Calculated properties

[r²SCAN+rVV10 with the gap of HSE06, with independent particles] ordered Mg₀.₈Cd₀.₂Se (space group P3m1): imaginary refractive index k of the film at 633 nm = 0.00, refractive index n of the film at 633 nm = 2.24
[r²SCAN with the gap of HSE06, with independent particles] O₆Pb₂SbY (space group C2/c): imaginary refractive index k of the film at 633 nm = 0.00, refractive index n of the film at 633 nm = 2.28
[r²SCAN with the gap of HSE06, with independent particles] calcite-type InBO3 (space group R-3c): imaginary refractive index k of the film at 633 nm = 0.00, refractive index n of the film at 633 nm = 1.81
[r²SCAN+rVV10 with the gap of HSE06, with independent particles] Ba₅Bi₂O₂ (space group P4/mmm): imaginary refractive index k of the film at 633 nm = 0.56, refractive index n of the film at 633 nm = 3.09
[r²SCAN with the gap of HSE06, with independent particles] rutile O₂Ti (space group P4₂/mnm): imaginary refractive index k of the film at 633 nm = 0.00, refractive index n of the film at 633 nm = 2.55